Simulation summary

the reaction Al(CH3)2Cl* → Al(CH3)2* + Cl* on Al/Ni-terminated NiAl(110) precovered with 7.5 Cl per nm², 0.94 nm² cell / RPBE//rev-vdW-DF2 (remark: no saddle was found on the path) / top of the proposed energy profile, with the gas-phase reactant as the zero of energy 2.36 eV / gas-referenced peak energy of the proposed pathway relative to that on the bare surface 2.31 eV
decomposition of RuF5* to RuF4* + F* on Ru/Si-terminated RuSi(110) in the CsCl structure type, preloaded with 10.3 H/nm², supercell area of 0.97 nm² / r2SCAN+rVV10//rev-vdW-DF2 (remark: the same calculation in rev-vdW-DF2 missed its lab check on clean surfaces' barriers; the barrier may be far too high, as the path may not begin at the reactant's lowest pose; the layer rearranges into a higher form than its reference, and a lower one may exist; the barrier may be far too high, as the top wasn't joined to the reactant; no saddle, as the path falls straight to the products) / top of the proposed energy profile, with the gas-phase reactant as the zero of energy -4.18 eV